formula; space group; system; functional; remark; ionisation energy [eV]; lab value
Sb2SeTe2; -; 2D slab; PBE+D3(BJ); doubtful; 5.42; -
hafnium orthosilicate(110) surface; F-43m, No. 216; 8.7 Å film; DFT-PBEsol; -; 5.91; -
wurtzite gallium(III) phosphide(10-10) surface; P6_3mc, No. 186; 10.1 Å film; PBE+D3(BJ); -; 5.25; GaP (F-43m): ionisation energy = 6.01 eV
ordered AlP0.5As0.5(11-20) surface; R3m, No. 160; 17.7 Å film; HSE06@PBE; -; 5.88; -